First-principles data

formula  symmetry  case  method  result
K2HgCl2F2  I4/mmm  (001) surface  HSE06, with the vacuum from r2SCAN+rVV10  ionization potential from the HSE06 hybrid functional 7.20 eV; HSE06 electron affinity 3.62 eV
1:1:1 H/I/OCH$_{3}$-terminated Si(111) surface (ε = −1.5%)  -  -  DFT (PBEsol)  energy of grafting -0.379 eV per site
HfZr$_{2}$  C2/m, monoclinic  (11$\bar{2}$) surface  r2SCAN meta-GGA  γ$_{surf}$ 1.81 J/m^2
Y$_{2}$PI$_{2}$  R$\bar{3}$m, rhombohedral  -  rev-vdW-DF2  ρ 5.09 g/cm^3; formation energy with respect to competing phases -98 meV per atom; DOS at the Fermi level 0.29 per eV per atom